Mn5B6 [Cmmm, no. 65], u: 6.0
functional: r2SCAN+Gutzwiller with U = 6 eV
m*/m_band (Gutzwiller approximation): 1.16

Sr2NiNbO6 [I4/m], bands: pbesol
functional: PBEsol+Gutzwiller
m*/m_band (Gutzwiller approximation): 1.27
γ per f.u. (Gutzwiller): 11.0 mJ/(mol K²)
single-component local moment m_rms of the most magnetic site within the Gutzwiller approximation (GA): 1.235 μ_B

Ba3Pd7B2 [R-3m]
functional: r2SCAN+Gutzwiller
m*/m_band (Gutzwiller approximation): 1.00
γ per f.u. (Gutzwiller): 12.8 mJ/(mol K²)
single-component local moment m_rms of the most magnetic site within the Gutzwiller approximation (GA): 0.57 μ_B